MgMoN2 [P-6m2, #187] by HSE12 => calculated band gap 0.00 eV
Cr2Ir2Co2GaSi [P-4m2] by DFT-r2SCAN => elastic stiffness c13 204.7 GPa, elastic stiffness c33 277.2 GPa, elastic stiffness c44 151.0 GPa, highest spin moment of any atom 2.569 μB, orbital moment of the most magnetic element 0.026 μB, Poisson's ratio νH in the Hill approximation 0.330
CaB2F8 [P-3m1, #164], biaxially strained by -0.8% in the (0001) plane by r2SCAN+rVV10 => calculated band gap 8.79 eV
CuCo2CrO4 [C2/m, #12] by PET-OMat-S (machine-learned potential) => wavenumber of the lowest-lying optical phonon at the Brillouin zone centre (negative if imaginary) 94.51 cm-1
LiZr3O6 [Cm, #8] by SCAN => DOS within ~0.2 eV of EF 0.359 states/eV per atom
Ta4ReS10 [Cm, #8], constrained to the Ta4ReSe10 lattice by rVV10 => DOS within ~0.4 eV of EF 0.424 states/eV per atom, spin polarization around the Fermi energy -2.91 %, highest spin moment of any atom 0.203 μB
CeCoGeH [P4/nmm], -2.4% biaxial strain in the (110) plane by DFT-r2SCAN => lattice strain Δd/d0 of the (110) planes 1.425 %
NaAg2PS4 [I-42m, #121] by DFT-PBEsol => volume per atom 21.7 Å³/atom
calcium indate [I4/mmm, #139] by r2SCAN+D3(BJ) => electron effective mass 0.23 m0
Zr3Ga3Al2 [Pmmm, #47] by DFT-HSE06 => DOS within ~0.2 eV of EF 0.381 states/eV per atom
CBrN [I4mm] by HSE06+BSE => lowest direct exciton binding energy 3.040 eV, energy of the lowest optically active exciton 3.780 eV, refractive index at 589 nm including excitonic effects 1.723
MoWIr6Ge8 [R3], at 8 GPa by DFT-r2SCAN => dilatation ΔV/V -5.132 %
Sc4BiS3 [I4/mmm, #139] by DFT-PBEsol => DOS within ~0.2 eV of EF 0.470 states/eV per atom
Hf4ZrN4 [I4/m, #87], biaxially strained by -1% in the (001) plane by PET-MAD-S 1.6 (machine-learned potential) => volume per atom 12.8 Å³/atom
sodium aurate [Cmcm, #63], +3% uniaxial deformation along [010] by DFT-r2SCAN => calculated lowest direct bandgap 1.937 eV
W2Mo2SeTe7 [P3m1, #156] by r2SCAN+rVV10 => electron effective mass 0.73 m0
Pd3Ni3Ag2AuGa6 [R3] by r2SCAN+rVV10 => DOS within ~0.4 eV of EF 0.452 states/eV per atom
Ti3Mo5 [P4/mmm, #123], biaxially strained by +2.4% in the (110) plane by PET-OMat-S (machine-learned potential) => total energy per atom referenced to zero strain 9.724 meV atom⁻¹, mean in-plane stress σ∥ (positive = tensile) 4.169 GPa
ZrNi2In5 [I4/mmm, #139], biaxially strained by +0.5% in the (001) plane by DFT-r2SCAN => volume per atom 18.8 Å³/atom
SrMg2Au2In2 [R-3m, #166] by PET-MAD-S 1.6 (machine-learned potential) => E_f -0.50 eV per atom
Cd3Ag2Zn2P4 [P-3m1, #164] by DFT-HSE06 => calculated band gap 0.00 eV
YScSb [P4/nmm, #129] by DFT-PBEsol => calculated band gap 0.00 eV
arsenic(III) sulfide [P-1, #2], biaxially strained by -1% in the (001) plane by rev-vdW-DF2 => calculated band gap 1.53 eV; vs observed: unstrained As2S3 (amorphous): optical gap = 2.39 eV (298 K, approximate)
Sr3Ga2As4 [C2/m, #12], -0.5% uniaxial deformation along [010] by DFT-r2SCAN => DOS within ~0.2 eV of EF 0.053 states/eV per atom, total energy per atom referenced to zero strain 0.212 meV atom⁻¹, longitudinal stress in uniaxial tension (+) or compression (−) -0.349 GPa